DFT results

RPBE predicts that isolated Ru_ad on Cu(100) with a 1/4 ML C adlayer (remark: the same calculation in r2SCAN+rVV10 missed its lab check on metal adatoms; the adatom is metastable, as it's lower once it enters or rearranges the surface; the added element's arrangement is assumed) has an E$_b$ of the adatom relative to the free atom (negative = bound) of -4.083 eV. r2SCAN+rVV10 gives Si(nPr)(OMe)3 adsorbed on 4H-SiC(0001), with one OH on each top Si atom (undissociated, 0.56 molecules/nm²) (remark: an idealized termination) a Bader charge on the adsorbate (net, positive for electron loss) of 0.04 e and a vacuum-level change caused by the adsorbate of -0.44 eV. ωB97M-V//ωB97X-D3(BJ) predicts that the gas-phase dissociative electron attachment e⁻ + BCl2(NEtMe) → BCl(NEtMe) + Cl⁻ (remark: not checked against measurements) has a thermodynamic energy threshold E$_{thr}$ at 0 K of 1.67 eV. r2SCAN+rVV10 gives a full inhibitor layer of trichloro(propyl)silane (bound by Si(nPr)Cl3 + H* → SiC3H7Cl2* + HCl) on amorphous SiO$_2$ with 4.1 OH/nm² (in-plane cell area 1.45 nm², areal density of 2.8 molecules/nm²) (remark: one patch of a glass that a learned potential made; the slab has a lower form; this layer may not form) a mean surface-adsorbate Si-O bond length of 1.63 Å, a mean charge of a molecule's largest adsorbed fragment from Bader analysis of 0.85 e and a Δμ per cell vs. the uninhibited surface (positive for positive end outward) of 0.01 e Å. r2SCAN+rVV10 gives Ba-substituted polar orthorhombic Hf$_{0.5}$Zr$_{0.5}$O$_2$ with Ba on 3.12% of cation sites and 1.56% of the O sites vacant to compensate it ((001) thin film under -1% biaxial strain, one quasirandom Zr$_{16}$Hf$_{15}$BaO$_{63}$ supercell) a mean Born charge of barium of 2.87 e, a mean Born charge of hafnium of 5.24 e, a mean Born charge of zirconium of 5.31 e and a mean Born charge of oxygen of -2.64 e. r2SCAN gives a Ga atom (bonded to 5 O at 1.92 to 2.01 Å) in amorphous phase of InGaZnO$_4$ (3 K/ps quench) (undefected host, quenched structure no. 2) (remark: such values missed their lab check; a learned potential made the glass) a ⁷¹Ga QCC (C_Q) of 29.3 MHz and an asymmetry parameter of the nuclear quadrupole interaction of 0.12. r2SCAN+rVV10 predicts that SiH$_2$Cl$_2$ on hydroxylated anatase TiO$_2$(001) with 4.7 terminal OH per nm² (undissociated, 0.78 molecules/nm²) (remark: not checked against measurements; partly dissociated, with a bond stretched by over 18%; the real surface's reconstruction is left out) has an E$_{ads}$ (negative for stable adsorption) of -0.82 eV. r2SCAN+rVV10 predicts that GaN (wurtzite), B content 12.5% of cation sites (unstressed single-domain crystal, disorder represented by a single Ga$_{42}$B$_6$N$_{48}$ quasirandom cell) (remark: this method missed its lab check) has a piezoelectric charge coefficient (d31) of -0.8 pm/V and a piezoelectric charge coefficient (d15) of -1.9 pm/V. DD-RSH-CAM predicts that a Bi$_{\mathrm{Ga}}$ center in ordered Ga$_{0.125}$Al$_{0.875}$N [#8] (ordered alloy) has a closest bismuth–nitrogen distance, charge state +2 of 2.05 Å, a distance of the Bi atom from the lattice site, charge +2 of 0.02 Å, a closest bismuth–nitrogen distance, charge state +1 of 2.15 Å, a distance of the Bi atom from the lattice site, charge +1 of 0.02 Å, a closest bismuth–nitrogen distance, charge state 0 of 2.20 Å and a distance of the Bi atom from the lattice site, charge 0 of 0.08 Å. PBEsol predicts that the polar orthorhombic Pca2_1 phase of ZrO$_2$ with 12.5% of its cations replaced by Y clustered on neighbouring sites and 3.12% of its O sites vacant for charge compensation (no external stress, supercell composition Zr$_{28}$Y$_4$O$_{62}$) (remark: the polar phase is strongly distorted) has a direction-averaged clamped-strain static permittivity of 29.3, an orientationally averaged ε$_∞$ of 5.31, an ε$_{11}$^S (static, a = long axis) of 24.1, a clamped static relative permittivity along b of 29.3 and a polar-axis (c) static dielectric constant, strain-clamped of 34.4. ωB97X-D3(BJ) predicts that gaseous OCH3⁻ (singlet, anion of: methoxy radical) has a Hirshfeld group charge of CH$_3$ of -0.35 e and an O partial atomic charge (Hirshfeld) of -0.65 e. LDA gives magnesium- and germanium-codoped wurtzite AlN, with 16.7% and 16.7% of cation sites occupied, respectively (unstressed single-domain crystal, disorder represented by a single Al$_{32}$Mg$_8$Ge$_8$N$_{48}$ quasirandom cell) (remark: not checked against measurements) a stiffness matrix element C11 of 351 GPa, a stiffness matrix element C12 of 132 GPa, a stiffness matrix element C13 of 104 GPa, a stiffness matrix element C33 of 334 GPa and a stiffness matrix element C44 of 101 GPa.